DFT results

- In$_{3}$SnGeSbAs$_{2}$ (R3m, rhombohedral), (01-12) surface plane: r²SCAN E$_{surf}$ 0.68 J/m^2
- Sr$_{3}$WCr$_{2}$MnCu$_{2}$ (P-3m1, trigonal): r²SCAN mass density 5.11 g/cm^3, E$_{hull}$ (compound itself excluded from the hull) 58 meV per atom, cohesive energy E$_{c}$ 3.47 eV per atom, total DOS at the Fermi energy 0.53 per eV per atom
- Cr$_{3}$CAs (Cmcm, orthorhombic): r²SCAN shear modulus μ 82 GPa, modulus of elasticity in tension 197 GPa
- intermetallic LiCdBi (P6$_{3}$mc, hexagonal): r²SCAN+D4 magnetization M 0.00 μB/atom
- intermetallic Ti$_{5}$VCrBi (Pmm2, orthorhombic): r²SCAN average volume per atom 17.4 Å^3/atom
- Th2OsTe (P63/mmc): r²SCAN+rVV10 shear modulus μ 42 GPa, modulus of elasticity in tension 108 GPa
- cobalt palladium germanide CoPdGe (P-62m, hexagonal), double counting: fixed, bands: pbesol, kelvin: 600: PBEsol+DMFT at 600 K with a fixed double counting share of the density of states projected onto magnetic ions at the poorer gap edge in dynamical mean-field theory (0 if there is no gap or a wide band sets it) 0.00 %
- potassium phosphide K$_{3}$P (P6$_{3}$/mmc, hexagonal): r²SCAN+rVV10 mass density 1.80 g/cm^3, E$_{hull}$ (compound itself excluded from the hull) -53 meV per atom, cohesive energy E$_{c}$ 1.95 eV per atom